First-principles data

At the r²SCAN level, β-HfNi$_3$ [P6$_3$/mmc, no. 194] shows an average net Bader charge per Hf atom of 1.63 e and an average net Bader charge per Ni atom of -0.54 e.
At the r2SCAN + SOC level, KSrZnF6 [Imma] shows a μ$_{orb}$ of Zn (spins ∥ b) of 0.009 μ_B and an orbital moment μ$_L$ of Zn for spins parallel to the c axis of 0.011 μ_B.
At the r2SCAN+rVV10 level, PBr5 [Pbcm] shows an average net Bader charge per P atom of 1.09 e and an average net Bader charge per Br atom of -0.22 e.
At the r2SCAN+rVV10 level, Sr$_2$CaP$_2$ [Cmc2$_1$, no. 36] shows an electron effective mass m* of 0.47 m0.
At the r²SCAN level, Na$_3$Bi$_2$MnS$_6$ [C2/m, no. 12] shows a first-neighbor distance r(Mn–S) of 2.41 angstrom, a first-neighbor distance r(Bi–S) of 2.79 angstrom and a first-neighbor distance r(Na–S) of 2.83 angstrom.
According to r²SCAN, YCuSnSe3 [P21/m] has a m$_e$* along b of 0.34 m0, an effective electron mass at 13° to the a direction of 0.68 m0 and an effective electron mass at 13° to the ab-plane normal of 1.2 m0.
At the r2SCAN shifted to the HSE06 gap level, YInO3 [P63cm] shows a static index of refraction (electronic only) of 1.94, a high-frequency dielectric constant ε$_∞$ of 3.77, a real refractive index (589 nm) of 1.99, an optical anisotropy Δn in the long-wavelength limit of 0.014, a birefringence at 589 nm of 0.018 and an Abbe coefficient of 29.
According to r²SCAN, CsKHgF$_6$ [P3m1, no. 156] has an energy above the ground-state hull of 14 meV/atom, a cohesive energy of 2.81 eV per atom, a ρ of 5.04 g/cm³ and a formation energy with SOC of -2.010 eV per atom.
According to r²SCAN, CoGa$_2$Se$_4$ [I$\bar{4}$, no. 82] has a 16 component of the elastic stiffness tensor in Voigt notation of 0.1 GPa.
At the r²SCAN level, TiAuGa$_2$ [Cmcm, no. 63] shows an EFG tensor eigenvalue V$_{zz}$ for Ti of -4.22 ×10²¹ V/m², a η of the EFG at Ti of 0.27, a magnitude of the Ti quadrupole coupling constant of 25.2 MHz, a maximum titanium nuclear quadrupole resonance (NQR) frequency of 5.37 MHz, an EFG tensor eigenvalue V$_{zz}$ for Ga of -4.81 ×10²¹ V/m² and a η of the EFG at Ga of 0.52.
At the r²SCAN level, CeEu3O6 [R-3] shows a volume per atom of 16.6 A^3/atom.
At the r2SCAN+rVV10 level, CaLa2ScTe4 [P2/m] shows a formation energy from the elements of -1.68 eV per atom.
According to r²SCAN, Ta$_8$Mo [I4/mmm, no. 139] has an average atomic basin volume of tantalum from Bader analysis of 17.7 Å³ and an average atomic basin volume of molybdenum from Bader analysis of 18.4 Å³.
According to r2SCAN+rVV10, SnS$_2$ (tin disulfide) [P6$_3$/mmc, no. 194] has an average net Bader charge per Sn atom of 1.70 e and an average net Bader charge per S atom of -0.85 e.
At the r²SCAN level, TiNi$_2$B$_4$ [Immm, no. 71] shows a shortest B–B bond length of 1.75 angstrom, a first-neighbor distance r(Ni–B) of 2.06 angstrom and a first-neighbor distance r(Ti–B) of 2.32 angstrom.
According to r²SCAN, ZrV2Ga2 [I4/mmm] has an ε$_2$ at 0.5 eV excluding the intraband (Drude) term of 46, an ε$_2$ at 0.75 eV excluding the intraband (Drude) term of 27, an ε$_2$ at 1 eV excluding the intraband (Drude) term of 25, an ε$_2$ at 1.25 eV excluding the intraband (Drude) term of 22, an ε$_2$ at 1.5 eV excluding the intraband (Drude) term of 25 and an ε$_2$ at 2 eV excluding the intraband (Drude) term of 25.
According to r²SCAN, Cu$_3$(PO$_4$)$_2$ (copper(II) phosphate) [R3, no. 146] has a 11 component of the elastic stiffness tensor in Voigt notation of 109 GPa, a 12 component of the elastic stiffness tensor in Voigt notation of 49.3 GPa, a 13 component of the elastic stiffness tensor in Voigt notation of 40.4 GPa, a 33 component of the elastic stiffness tensor in Voigt notation of 99.0 GPa, a 44 component of the elastic stiffness tensor in Voigt notation of 40.0 GPa and a 14 component of the elastic stiffness tensor in Voigt notation of -5.8 GPa.
At the r2SCAN+U level, Fr$_3$Co$_2$F$_7$ [I4/mmm, no. 139] shows a cobalt 3d occupation number per atom of 7.1, a centre of gravity of the occupied Co 3d states with respect to the top of the valence band of -2.22 eV, a fluorine 2p occupation number per atom of 5.8 and a centre of gravity of the occupied F 2p states with respect to the top of the valence band of -2.83 eV.
At the r2SCAN+rVV10 level, Ca$_{10}$Bi$_4$O$_3$ [I4/mmm, no. 139] shows a first-neighbor distance r(Ca–O) of 2.33 angstrom and a first-neighbor distance r(Ca–Bi) of 3.21 angstrom.
According to r²SCAN, Y$_2$Zn$_3$Si [Pmc2$_1$, no. 26] has a real permittivity ε′ at 633 nm of -1.0 and an imaginary dielectric function ε$_2$(633 nm) of 21.
At the r2SCAN shifted to the HSE06 gap level, the radium lead cerium oxide Ra2PbCeO6 [R-3] shows a threshold energy for direct absorption of 1 per micrometer of 3.76 eV, a calculated excess of the optical onset over the energy gap of 0.08 eV, a threshold energy for direct absorption of 10 per micrometer of 4.18 eV, an α$_{direct}$ at λ = 589 nm of 0.00 per μm and a photovoltaic efficiency limit of a 0.5 μm film from direct optical transitions of 0.4 %.
According to r2SCAN+rVV10, Pd(O$_2$)Cl$_2$ [P$\bar{1}$, no. 2] has an average net Bader charge per Pd atom of 0.69 e, an average net Bader charge per Cl atom of -0.34 e and an average net Bader charge per O atom of -0.01 e.
At the r²SCAN level, PdPt$_7$Si$_2$ [I4/mmm, no. 139] shows a DOS at E$_F$ of 0.48 per eV per atom.
According to r²SCAN, TlBi2ScO6 [R3] has an in-plane (ab) electron effective mass of 2.2 m0 and a c-axis electron effective mass of 1.1 m0.
At the r2SCAN+rVV10 level, La$_4$Bi$_2$PSe [P2/m, no. 10] shows a bismuth 6p band centre (filled states only, Fermi level at zero) of -2.03 eV, a phosphorus 3p occupation number per atom of 3.9, a phosphorus 3p band centre (filled states only, Fermi level at zero) of -2.62 eV, a selenium 4p occupation number per atom of 4.5 and a selenium 4p band centre (filled states only, Fermi level at zero) of -4.22 eV.
At the HSE06 level, MgNb$_2$Se$_4$ [C2/m, no. 12] shows a calculated VBM–CBM gap of 0.00 eV.
At the r²SCAN level, Er$_5$Si$_4$ [Pnma, no. 62] shows a DOS at E$_F$ of 0.68 per eV per atom.
At the r²SCAN level, YU3P4 [Cmmm] shows an ε$_2$ at 0.5 eV excluding the intraband (Drude) term of 25, an ε$_2$ at 0.75 eV excluding the intraband (Drude) term of 18, an ε$_2$ at 1 eV excluding the intraband (Drude) term of 13, an ε$_2$ at 1.25 eV excluding the intraband (Drude) term of 10, an ε$_2$ at 1.5 eV excluding the intraband (Drude) term of 8.1 and an ε$_2$ at 2 eV excluding the intraband (Drude) term of 8.0.
At the HSE06 level, Li$_5$Nb$_6$O$_{18}$ [P1, no. 1] shows a calculated VBM–CBM gap of 2.31 eV.
At the r²SCAN level, Sr$_3$GaAlSn$_2$ [Imm2, no. 44] shows an unscreened free-electron (Drude) plasma energy of 2.36 eV, a lowest unscreened intraband plasma energy over electric-field directions of 1.03 eV, a lowest-energy plasmon of 0.64 eV, an interband absorption edge of 0.59 eV, a width of the transparent region above the plasmon frequency of 0.00 eV and a solar absorptance α$_s$ (opaque) of 57 %.
According to r²SCAN, Sr$_5$Ga$_5$Si [P$\bar{6}$m2, no. 187] has a calculated VBM–CBM gap of 0.00 eV.
According to r²SCAN, La$_3$B$_4$ [Immm, no. 71] has an average atomic basin volume of lanthanum from Bader analysis of 28.1 Å³ and an average atomic basin volume of boron from Bader analysis of 13.4 Å³.